DFT results

[DFT-r2SCAN] molybdenum trioxide (Pc, monoclinic): hole effective mass at 16° from the normal to the ab plane = 2.0 m_0, effective hole mass parallel to b = 3.1 m_0, hole mass 16° off the a-axis = 4.0 m_0
[DFT-r2SCAN] ReLaBaN₄ (P2₁/m, monoclinic): effective hole mass parallel to b = 4.9 m_0, hole effective mass at 16° from the normal to the ab plane = 7.2 m_0, hole mass 16° off the a-axis = 16 m_0
[DFT-r2SCAN] hexagonal Gd2O3 (P-3m1): effective hole mass parallel to the ab plane = 2.7 m_0, hole eff. mass (c direction) = 1.2 m_0
[DFT-r2SCAN] EuGdCuO4 (I4mm): effective hole mass parallel to the ab plane = 0.52 m_0
[DFT-r2SCAN] K2LaTa5O15 (P4/mbm): effective hole mass parallel to the ab plane = 12 m_0, hole eff. mass (c direction) = 1.4 m_0
[DFT-r2SCAN] Rb3InSi5O12(OH)2 (Cc): hole effective mass at 6° from the normal to the ab plane = 11 m_0, hole mass 6° off the a-axis = 33 m_0, effective hole mass parallel to b = 37 m_0
[r2SCAN+rVV10] C17H13BrClNO (P-1): hole mass 2° off the a-axis = 3.4 m_0, effective hole mass along a direction 2 degrees from the crystallographic b axis = 7.1 m_0
[r2SCAN+rVV10] MgTe2F10 (Ibam): m*_h,a = 2.9 m_0, hole eff. mass (c direction) = 4.8 m_0
[DFT-r2SCAN] AlCr3VS8 (R3m): effective hole mass parallel to the ab plane = 14 m_0, hole eff. mass (c direction) = 11 m_0
[r2SCAN+rVV10] C₁₃H₁₄N₂O₆S (P1̄, triclinic): hole effective mass at 23° from the normal to the ac plane = 6.6 m_0, hole effective mass at 10° from [111] = 14 m_0
[DFT-r2SCAN] sodium tetrachloroberyllate (Pnma, orthorhombic): m*_h,a = 4.8 m_0, effective hole mass parallel to b = 5.1 m_0, hole eff. mass (c direction) = 9.2 m_0
[r2SCAN+rVV10] C₁₀H₁₄Cl₃NO₅ (P2₁, monoclinic): m*_h,a = 5.3 m_0, effective hole mass parallel to b = 31 m_0
[DFT-r2SCAN] SmPS (Pnma): m*_h,a = 1.6 m_0, hole eff. mass (c direction) = 2.0 m_0, effective hole mass parallel to b = 2.4 m_0
[r2SCAN+U] K₂FeC₂O₆ (C2/m, monoclinic): effective hole mass parallel to b = 2.9 m_0, hole eff. mass (c direction) = 15 m_0
[r2SCAN+rVV10] Rb2Cd2PdBr8 (C2/m): hole effective mass at 8° from [101̄] = 2.9 m_0, hole effective mass at 6° from [101] = 5.4 m_0, effective hole mass parallel to b = 16 m_0
[r2SCAN+U+rVV10] C4H6FeO6 (P212121): effective hole mass parallel to b = 48 m_0
[DFT-r2SCAN] CuAgLa₂O₂Se₂ (P4̄m2, tetragonal): effective hole mass parallel to the ab plane = 0.63 m_0, hole eff. mass (c direction) = 2.2 m_0
[r2SCAN+rVV10] Ba₃B₂S₆ (C2/c, monoclinic): effective hole mass m_h parallel to [101̄] = 1.1 m_0, effective hole mass parallel to b = 1.5 m_0, hole effective mass at 24° from [101] = 40 m_0
[DFT-r2SCAN] LaNd3O6 (R-3): effective hole mass parallel to the ab plane = 5.5 m_0, hole eff. mass (c direction) = 7.0 m_0
[r2SCAN+rVV10] PaCuLiTe₃ (Cmcm, orthorhombic): m*_h,a = 0.30 m_0, effective hole mass parallel to b = 2.8 m_0, hole eff. mass (c direction) = 6.5 m_0
[r2SCAN+rVV10] ScY₃O₄Br₄ (Amm2, orthorhombic): hole eff. mass (c direction) = 1.1 m_0, m*_h,a = 2.4 m_0, effective hole mass parallel to b = 2.5 m_0
[r2SCAN+rVV10] C₁₆H₁₀ClN₃O₂Zn (P2₁/m, monoclinic): effective hole mass parallel to b = 1.2 m_0, m_h* (6° from c) = 1.8 m_0, effective hole mass along a direction tilted 6° from the normal to the b–c plane = 17 m_0
[DFT-r2SCAN] theta-alumina (C2/m, monoclinic): effective hole mass along a direction tilted 36° from the normal to the b–c plane = 2.5 m_0, m_h* (36° from c) = 2.7 m_0, effective hole mass parallel to b = 6.2 m_0
[r2SCAN+rVV10] potassium tetrachloroplatinate (P4/mmm, tetragonal): effective hole mass parallel to the ab plane = 28 m_0, hole eff. mass (c direction) = 0.93 m_0